Simulation summary

* Ca2V2O7 in P-1, neutral O vacancy: r²SCAN vacancy-induced change in total magnetic moment 2 μ_B
* YIrCu in Pnma, #62, (112) facet: r2SCAN+rVV10 work function 3.88 eV
* MnFe14Ga in Cmmm: r²SCAN G 53 GPa, Young's modulus (Y) 143 GPa
* Mg3Ni3MnO8 in R-3m: r2SCAN+U largest atomic magnetic moment 2.66 μ_B, volume magnetization μ_0M 0.24 T, FM stabilisation energy against the most favourable competing order -10 meV per magnetic atom
* Ca3InN3 in P63/m: r²SCAN B_0 80 GPa
* Co2NbGa in P4/mmm, #123, (111) facet: r2SCAN+rVV10 work function 4.43 eV
* Ga2GeS in Pna21, #33: HSE calculated energy band gap 1.64 eV
* AgPtO2 in P2/m: r²SCAN cell volume per atom 13.6 Å³ per atom
* Sc6Co5Ru in Immm, #71: r²SCAN G 68 GPa, Young's modulus (Y) 167 GPa
* ZnGa3ON3 in P1, #1: r2SCAN+rVV10 magnetization M 0.00 μB per atom
* Sm3TmO6 in Ia-3, #206: HSE E_f -3.62 eV atom⁻¹
* Ti16Si31P in C2, #5: r²SCAN E_f -0.53 eV atom⁻¹
* Mn4Fe2Ga3 in P-3m1: r²SCAN magnetization M 2.10 μB per atom
* skutterudite cobalt triarsenide in Im-3, #204, Zn in an interstitial position (Zn_i): the study of a defect (r2SCAN, against HSE06's band edges) E_f(defect) at E_F = (E_V + E_C)/2 for the most favorable chemical potentials 1.20 eV, midgap interstitial formation energy E_form relative to the elemental phase 1.04 eV
* Sn8Ge7VF48 in Fmmm: r2SCAN0 (remark: the magnetic order is undecided) largest atomic magnetic moment 0.77 μ_B, volume magnetization μ_0M 0.01 T
* AlHf4N3 in P63/mmc, dilute Cu solute: r²SCAN Cu solution energy E_sol 0.55 eV, Cu solution enthalpy at saturation 1.04 eV, ΔV_rel(Cu) -1.6 Å3, excess of the dissolution enthalpy at saturation over its element-referenced value 0.49 eV